Calculated properties

DFT-PBEsol gives Au8AgPb2 (C2/m) a V/N of 20 A^3/atom. rev-vdW-DF2 predicts that Cs3RbF4 (Im-3m) has a V/N of 23 A^3/atom. DFT-r2SCAN gives In5CuNi2 (Imm2) a calculated bandgap of 0.0 eV. r²SCAN-L gives VPt3 (Pm-3m) (+2% biaxial strain in the (001) plane) an average DOS within approximately ±0.2 eV of the Fermi level of 1.094 states/eV per atom, a spin polarisation in the vicinity of the Fermi level of 65.88 %, a largest atomic spin magnetic moment of 1.576 μB, a strain-induced change in total energy of 9.852 meV/atom and a direction-averaged in-plane stress σip (positive for tension) of 5.566 GPa. In the lab, unstrained VPt3 (phase not stated) shows an ordered moment of 1 μB (for V, 1.7 K, atomically ordered). DFT (LDA) gives NbMo2S3Se3 (P3m1) an average DOS within approximately ±0.2 eV of the Fermi level of 0.314 states/eV per atom. r²SCAN0 predicts that GaIn2BNP3 (P1) has a calculated bandgap of 1.6 eV. mBEEF predicts that PrRbTe2 (R-3m) (remark: doubtful: it includes the strain energy of another functional's geometry) has a formation energy from the elements of -1.6 eV atom⁻¹. DFT (LDA) gives GaAlSe2Te (R3m) (at 8 GPa) an average DOS within approximately ±0.2 eV of the Fermi level of 0.231 states/eV per atom.